Computed values

BaCaFe4O8 in P-31m
functional: HSE06 hybrid DFT
calculated energy gap: 4.7 eV

K2Zn3AlF12 in R-3m
functional: HSE06 hybrid DFT
calculated energy gap: 0.0 eV

C4H10ClNO in P-1
functional: HSE06 hybrid DFT
calculated energy gap: 6.9 eV

CrMnGaC in No. 160
functional: r2SCAN meta-GGA
calculated energy gap: 0.0 eV

K2AgAl3F12 in R-3m
functional: HSE06 hybrid DFT
calculated energy gap: 5.7 eV

C26H38N6S2 in No. 2
functional: HSE06 hybrid DFT
calculated energy gap: 4.5 eV

NaAg2CrBr6 in No. 146
functional: HSE06 hybrid DFT
calculated energy gap: 2.3 eV

C16H15 in No. 2
functional: HSE06 hybrid DFT
calculated energy gap: 1.4 eV

TaCuZn in No. 107
functional: r2SCAN meta-GGA
calculated energy gap: 0.0 eV

C15H10Br2N2O2 in No. 2
functional: HSE06 hybrid DFT
calculated energy gap: 2.8 eV

Cs2PmTbO4 in P2/m
functional: HSE06 hybrid DFT
remark: 4f levels left out
calculated energy gap: 3.9 eV

weberite-type La3TaO7
functional: HSE06 hybrid DFT
calculated energy gap: 5.0 eV
measured: band gap 4.6 eV (orthorhombic weberite)